First-principles data

We ran r2SCAN on tetragonal HgCsF₂ (P4/nmm) and found that its net magnetic moment μ is 0.0 μB/atom.
When CuSbAs2 (I-42d) is calculated with r2SCAN+rVV10, the net magnetic moment μ is 0.0 μB/atom.
We ran r2SCAN on orthorhombic TiSi₂N₄ (Pnma) and found that its net magnetic moment μ is 0.0 μB/atom.
We ran r2SCAN on SrCuS2O6 (P-1) (remark: the magnetic order is undecided) and found that its net magnetic moment μ is 0.1 μB/atom.
We ran r2SCAN on Cu3Co4O7 (R3m) and found that its net magnetic moment μ is 0.0 μB/atom.
We ran PBEsol on orthorhombic Al₄LaSi₃ (Cmcm) and found that its net magnetic moment μ is 0.0 μB/atom.
We ran r2SCAN on HfAl4GeSb (Amm2) and found that its net magnetic moment μ is 0.0 μB/atom.
We ran r2SCAN+rVV10 on MoMn3As3 (C2/m) and found that its net magnetic moment μ is 0.0 μB/atom.
When ScS2 (P42/nmc) is calculated with r2SCAN+rVV10, the net magnetic moment μ is 0.0 μB/atom.
We ran r2SCAN on cubic GaCrCo₂ (Fm3̄m) and found that its net magnetic moment μ is 0.8 μB/atom. When it is measured, the saturation moment per atom is 0.752 μB (at 4.2 or 5 K).
When Sr2MgIn2N4 (P21/c) is calculated with r2SCAN, the net magnetic moment μ is 0.0 μB/atom.
When trigonal Al₃NiGe₃ (P3̄m1) is calculated with r2SCAN, the net magnetic moment μ is 0.0 μB/atom.